Simulation summary

Formula  Space group  System  Theory  Remark  Electron affinity χ [eV]  experimental value
Ga2AlP3  -  (010) film, about 12 Å thick ({110} on the underlying cubic axes), with As for the outermost P  DFT (PBE)  -  4.16  -
LaYO3  P3m1  (11-20) surface, 7.6 Å film  HSE06@PBE  -  1.10  -
GaP(110) surface  -  15.4 Å film  PBE+D3(BJ)  -  4.17  electron affinity = 3.45 eV (single crystal, (110) face, cleaved surface, approximate preliminary value, photoemission)
InGaS3(010) surface  Cm  3.8 Å film  DFT (PBEsol)  -  3.98  -
Ge3Si3P4As2  -  two-dimensional (2D) nanosheet  DFT (PBE)  doubtful  3.98  -
Ga2AlSb3(11-20) surface  P3m1  6.5 Å film  r2SCAN meta-GGA  -  4.80  -
ferroelectric LiNbO3  R3c  (11-20) surface, 10.3 Å film  WC  -  3.84  LiNbO3 (R3c): electron affinity = 1.5 eV
zinc blende Si0.5Ge0.5(110) surface  -  7.8 Å film, hydrogen-capped  HSE06@PBE  -  3.04  -
In6Se3Te2S  Cm  two-dimensional (2D) nanosheet, 2 layers  revPBE+D3(BJ)  doubtful  4.21  -
PbSnSeTe(11-20) surface  R3m  8.8 Å film  HSEsol  -  3.76  -
ordered GeS0.5Se0.5  P2_1/m  two-dimensional (2D) nanosheet, 2 layers  PBE0@PBE  -  3.03  -
ordered Sc0.5Al0.5N(11-20) surface  P3m1  10.0 Å film  DFT (PBE)  -  2.06  -
WSSe  -  neutral S monovacancy (site 2 of 3) in a sheet, 27-atom cell  HSE06@PBE  doubtful  4.02  -
InGaAlAs3(11-20) surface  P3m1  4.1 Å film  HSEsol  -  3.47  -
antifluorite K2Se(111) surface  Fm-3m  17.2 Å film  PBE+D3  -  1.19  -
chalcopyrite AgAlSe2(110) surface  I-42d  6.3 Å film  DFT (PBEsol)  -  4.56  -
ZrS2  P6_3mc  two-dimensional (2D) nanosheet, 2 layers  r2SCAN+rVV10  -  5.35  -
WZ GaAs(10-10) surface  -  3.4 Å film  HSE06@PBE  -  3.26  GaAs (zincblende, F-43m): electron affinity = 4.1 eV (300 K)
YScAlN3(11-20) surface  P3m1  9.5 Å film  HSE06 hybrid DFT  -  1.72  -
NaYS2(11-20) surface  R-3m  9.8 Å film  HSE06@PBE  -  2.35  -
Ga4Al2Sb3As3(010) surface  Cm  6.3 Å film  DFT (PBEsol)  -  4.84  -
BN  -  neutral B monovacancy in a sheet, 32-atom cell  DFT (PBE)  -  5.77  -
α-cristobalite GeO2(001) surface  P4_12_12  9.0 Å film  vdW-DF  -  5.70  -
Bi2Sb4Se6Te3  -  two-dimensional (2D) nanosheet  revTPSS  -  4.81  -